## SiOCH model surface of methylated a-SiO₂ (2.8 Si-CH₃/nm², 1.4 OH/nm²), Si(NCO)4 adsorbed on a full inhibitor layer of (dimethylamino)trimethylsilane (bound by SiMe3(NMe2) + H* → SiC3H9* + C2H7N; 0.7 per nm²), 10 Pa gas pressure, 1.45 nm² cell
transition-state theory on rev-vdW-DF2//r²SCAN+rVV10 results
remark: not checked against measurements; one patch of a glass that a learned potential made; the slab may have a lower form; with estimated vibrations
log10 of the equilibrium fractional coverage by the intact molecule, ignoring reactions (250 °C): -8.4

## a-Si₃N₄ with an areal density of 4.3 per nm² for NH₂ and 4.3 per nm² for NH, reaction [C6H5O]* + MoCl5 → Cl* + [C6H5O]MoCl4 at a full inhibitor layer of phenol (bound by phenol → C6H5O* + H*; 1.7 per nm²), 10 Pa gas pressure, 1.16 nm² cell
transition-state theory on rev-vdW-DF2//r²SCAN+rVV10 results
remark: not checked against measurements; from a constrained structure, not a true saddle; its edge-sharing tetrahedra may be unusually reactive; one patch of a glass that a learned potential made; the slab has a lower form; with estimated vibrations
log10 of the rate constant of the reaction from the adsorbed state in s⁻¹ (400 °C): -0.9

## a-HfO₂ with a surface OH coverage of 6.7 per nm², reaction [C4H9S]* + HfCpCl3 → Cl* + [C4H9S]Hf(C5H5)Cl2 (HfCpCl3 = trichloro(cyclopentadienyl)hafnium) at a full inhibitor layer of butanethiol (bound by BuSH + OH* → C4H9S* + H2O; 3.3 per nm²), 10 Pa gas pressure, 1.19 nm² cell
transition-state theory on ωB97M-V//r²SCAN+rVV10 results
remark: not checked against measurements; from a constrained structure, not a true saddle; in the adsorbed product the ligand only bridges to the surface; one patch of a glass that a learned potential made; the constraint may raise the top; the products lie above the transition state; with estimated vibrations
log10 of the reverse rate constant in s⁻¹ (250 °C): 9.2

## bare TiSi₂(001) in the C54 phase, reaction Ru(acac)3 → C15H20O6Ru* + H* (by C-H scission; Ru(acac)3 = tris(acetylacetonato)ruthenium), 1.57 nm² periodic slab model
optB88-vdW//r²SCAN+rVV10 results
remark: r2SCAN+rVV10 missed its lab check on barriers; crowded by its periodic images; other bonds change too; the slab has a lower form
transition-state energy (relative to the separated reactants): -5.51 eV

## clean W(110), reaction MoO2Br2 → MoO2Br* + Br*, 1.13 nm² periodic slab model
rev-vdW-DF2//r²SCAN+rVV10 results
remark: r2SCAN+rVV10 missed its lab check on barriers; a higher saddle may lie on the way; a lower, reacted state exists; the saddle may be that of another motion
activation barrier (from the adsorbed state): -0.01 eV

## native oxide of molybdenum, modeled as amorphous MoO₃ with 4.1 OH per nm², reaction O-[C6H11]* + Hf(NMe2)4 → O-Hf(NMe2)3* + [C6H11]NMe2 (Hf(NMe2)4 = tetrakis(dimethylamido)hafnium) at a full inhibitor layer of 3-hexyne (bound by hexyne + H* → C6H11*; 2.7 per nm²), less one molecule per cell,, 1.46 nm² periodic slab model
optB88-vdW//r²SCAN+rVV10 results
remark: not checked against measurements; one patch of a glass that a learned potential made
reaction energy (from the separated reactants to the adsorbed products): -1.91 eV
reaction energy (from the separated reactants to the separated products): -1.22 eV

## clean Ru(0001), reaction Ru(tmm)(CO)3 → Ru(tmm)(CO)2* + CO* (Ru(tmm)(CO)3 = tricarbonyl(trimethylenemethane)ruthenium) at a full inhibitor layer of diethyl disulfide (bound by Et2S2 → 2 C2H5S*; 2.5 per nm²), 1.57 nm² periodic slab model
optB88-vdW//r²SCAN+rVV10 results
remark: not checked against measurements; the inhibitors move aside, over an unknown barrier
reaction energy (from the separated reactants to the adsorbed products): -0.95 eV

## bare TiN(100), reaction Ru(chd)(CO)3 → Ru(chd)(CO)2* + CO* (Ru(chd)(CO)3 = tricarbonyl(1,3-cyclohexadiene)ruthenium) at a full inhibitor layer of 3-hexyne (bound by hexyne → C6H9* + ½ H2; 2.8 per nm²), less one molecule per cell,, 1.78 nm² cell
rev-vdW-DF2//r²SCAN+rVV10 results
remark: not checked against measurements; from a constrained structure, not a true saddle
transition-state energy (relative to the separated reactants): 0.30 eV
activation barrier (from the adsorbed state): 1.01 eV
shift of the transition-state energy by the inhibitor (inhibited less uninhibited surface, each at its best site): 0.76 eV

## Si(100)-(2×1), with one NH2 and one H on each dimer, and every NH2 on the same side of the row, reaction N-H* + RuCp2 → N-Ru(C5H5)* + CpH (RuCp2 = bis(cyclopentadienyl)ruthenium), 1.18 nm² cell, gas at 10 Pa
transition-state theory on ωB97M-V//r²SCAN+rVV10 results
remark: r2SCAN+rVV10 missed its lab check on sticking probabilities; a higher saddle may lie on the way; an upper limit; with estimated vibrations
log10 of the net rate per site in s⁻¹, ignoring competing reactions (150 °C): -23.2
log10 of the net rate per site in s⁻¹, ignoring competing reactions (250 °C): -18.6
log10 of the net rate per site in s⁻¹, ignoring competing reactions (350 °C): -15.5
log10 of the net rate per site in s⁻¹, ignoring competing reactions (450 °C): -13.1

## clean Cu(111), full inhibitor layer of diethyl disulfide (bound by Et2S2 → 2 C2H5S*), inhibitor coverage 2.7 nm⁻² (molecules), 1.48 nm² cell
r²SCAN+rVV10 results
remark: this method missed its lab check on layers' densities and losses
mean reaction energy per molecule: -2.92 eV

## a-Al₂O₃ with a surface OH coverage of 7.2 per nm², reaction O-H* + GaCl3 → O-GaCl2* + HCl at a full inhibitor layer of aniline (bound by aniline + OH* → C6H6N* + H2O; 4.5 per nm²), 10 Pa gas pressure, 1.11 nm² cell
transition-state theory on optB88-vdW//r²SCAN+rVV10 results
remark: not checked against measurements; from a constrained structure, not a true saddle; one patch of a glass that a learned potential made; the slab has a lower form; the top may be a constrained point on the way into the layer; with estimated vibrations
log10 of the net rate per site in s⁻¹, ignoring competing reactions (150 °C): -14.5
log10 of the net rate per site in s⁻¹, ignoring competing reactions (250 °C): -12.1
log10 of the net rate per site in s⁻¹, ignoring competing reactions (350 °C): -10.5

## bare Mo(110), Mo(CO)6 adsorbed on a full inhibitor layer of diethyl sulfide (bound by Et2S → C2H5S* + C2H5*; 2.6 per nm²), less one molecule per cell,, 1.54 nm² cell
transition-state theory on rev-vdW-DF2//r²SCAN+rVV10 results
remark: not checked against measurements; the adsorbed molecule has taken so much charge that it has all but reacted; the inhibitors move aside, over an unknown barrier; the reference layer relaxed to a lower form; with estimated vibrations
Arrhenius activation energy of molecular desorption (250 °C): 3.64 eV
log10 of the rate constant of molecular desorption in s⁻¹ (150 °C): -22.8
log10 of the rate constant of molecular desorption in s⁻¹ (250 °C): -14.5
log10 of the rate constant of molecular desorption in s⁻¹ (350 °C): -8.9